Simulation summary

[r²SCAN] O vacancy with added SH near the a-Al2O3/a-InGaZnO4 interface, z = 0.6 Å into amorphous Al2O3, with z = 0 at interface 1 (remark: one site in one model; one charge is only metastable; the glass itself may hold the carrier; the passivant doesn't stay bonded at the defect; the same calculation in HSE06 missed its lab check): E(+3/+2) − EV, with EV of amorphous InGaZnO4 = 1.65 eV
[r²SCAN] O vacancy with added H near the amorphous SiO2/amorphous InGaZnO4 interface (model 2), z = 0.4 Å into amorphous SiO2, with z = 0 at interface 1 (remark: one site in one model; the passivant doesn't stay bonded at the defect; includes a wider rearrangement of the stack; an unsure charge correction; its depth differs with its charge; the same calculation in HSE06 missed its lab check): E(+3/+1) − EV, with EV of amorphous InGaZnO4 = 1.09 eV